- RuCo2NiSi8 in R3m, +1.5% biaxial strain in the (0001) plane: GGA-PBE near-Fermi-level density of states (DOS, window half-width ≈ 0.4 eV) 0.350 states/eV per atom, mean in-plane stress σ_∥ (positive = tensile) 3.990 GPa
- Zn8S7Se in P3m1, +3% [0001] uniaxial strain, lateral dimensions fixed: PBE0@PBE calculated band-gap energy 3.4 eV
- In2NP in P3m1, at 1.5 GPa: r²SCAN near-Fermi-level density of states (DOS, window half-width ≈ 0.4 eV) 0.070 states/eV per atom
- Ga2SeS, 2D form, biaxial strain ε_∥ = +1%: HSE06@PBE (remark: doubtful) VBM depth below vacuum 6.6 eV